Computed values

At the r²SCAN+rVV10 level, C14H17N3O5 (P-1) shows a distance to the next valence band of 0.04 eV.

At the r²SCAN+rVV10 level, C16H8F3NS3 (P-1) shows a distance to the next valence band of 0.00 eV.

At the r²SCAN+rVV10 level, RbIn4Br5 (I4/m) shows a distance to the next valence band of 0.37 eV.

According to r²SCAN, AlAsO4 (I41md) has a distance to the next valence band of 0.57 eV.

At the r²SCAN+rVV10 level, C22H28K2O14 (P-1) shows a distance to the next valence band of 0.14 eV.

At the r²SCAN level, Ag2PdCl6 (Pnnm) shows a distance to the next valence band of 0.00 eV.

According to r²SCAN, Ac3Pa2N5S2 (I4/mmm) has a distance to the next valence band of 0.00 eV.

At the r²SCAN level, Bi4V2O11 (Cm) shows a distance to the next valence band of 0.40 eV.